Computed values

We ran RPBE on a (121) slab of Pd₄Pb [I4/m] and found that its adsorption energy of O by RPBE is 1.72 eV, its adsorption energy of OH by RPBE is 0.84 eV and its adsorption energy of O less that of OH by RPBE is 0.87 eV.
When the (10-10) surface of Rh2PbSb [P-6m2] is calculated with RPBE, the adsorption energy of O by RPBE is 1.32 eV, the adsorption energy of OH by RPBE is 0.20 eV and the adsorption energy of O less that of OH by RPBE is 1.12 eV.